formula	system	method	remark	Bader charge of the reacting O atom at the transition state [e]	Bader charge of the reacting H atom at the transition state [e]	Bader charge of the reacting Si atom at the transition state [e]	Bader charge of the reacting N atom at the transition state [e]
(101) surface of α-cristobalite SiO2 with 4.9 Q³ silanols per nm²	reaction Ta-O-H* + SiH3(NiPr2) → Ta-O-SiH3* + HNiPr2 (next cycle's ligand exchange; following O-H* + TaCl5 → O-TaCl4* + HCl and then O-TaCl4* + H2O → O-TaCl3(OH)* + HCl and then O-TaCl3(OH)* + H2O → O-TaCl2(OH)2* + HCl and then O-TaCl2(OH)2* + H2O → O-TaCl(OH)3* + HCl and then O-TaCl(OH)3* + H2O → O-Ta(OH)4* + HCl; the grafted Ta is bonded to one O and one OH of the surface), A_cell = 1.63 nm²	r2SCAN+rVV10	the saddle covers only a later part of the step; charges from the smooth valence density	-1.12	0.52	2.70	-1.39